Calculated properties

## amorphous oxide of Ga and Zn in the atomic ratio 1:5, O atom (bonded to 4 Zn; 3.46 Å from the defect) at an O vacancy holding two H (charge +2; as one H on metal and a hydroxyl; the missing O was bonded to 4 Zn; nearest metals Zn at 2.1 Å, Zn at 2.2 Å, Zn at 2.3 Å, Zn at 2.8 Å and Zn at 3.7 Å)
r²SCAN results
remark: not checked against measurements; a learned potential made the glass; without the cell's charged background, about 0.2 eV higher per unit of positive charge; with the core hole its sign may differ
initial-state O 1s binding-energy shift (relative to its element's mean in the defect-free film): 0.16 eV
initial-state O 1s binding-energy shift (relative to the same atom without the defect): 0.16 eV

## amorphous multicomponent oxide with In, Ga and Zn cations in a mole ratio of 1:1:2, O atom (bonded to 1 In and 2 Ga; 3.28 Å from the defect) at interstitial H (charge -1; as H on metal; nearest metals Ga at 1.6 Å, Zn at 2.1 Å, Zn at 3.0 Å, In at 3.2 Å and Zn at 3.3 Å)
r²SCAN results
remark: not checked against measurements; a learned potential made the glass; usually not the lowest form at this charge; includes a lasting rearrangement of the glass; without the cell's charged background, about 0.2 eV higher per unit of positive charge; with the core hole its sign may differ
initial-state O 1s binding-energy shift (relative to its element's mean in the defect-free film): -0.20 eV
initial-state O 1s binding-energy shift (relative to the same atom without the defect): -0.11 eV